According to HISS, ScNaSnS$_4$ in #74 has a computed lowest direct band-gap energy E$_{dir}$ of 2.006 eV and a direction-averaged hole mass m$_h$ (harmonic mean) of 1.018 m_e.